Formula, Case, Functional, Remark, Quadrupole coupling C_Q of ¹⁷O [MHz], Field-gradient asymmetry η
glassy InGaZnO₄, "O atom (bonded to 1 In, 1 Ga and 1 Zn; 3.76 Å from the defect) at an O vacancy (charge +2; the missing O was bonded to 1 Ga and 3 Zn; nearest metals Zn at 2.1 Å, Zn at 2.1 Å, Ga at 2.1 Å, Zn at 2.3 Å and Ga at 3.1 Å)", r2SCAN, such values missed their lab check; a learned potential made the glass, -3.94, 0.81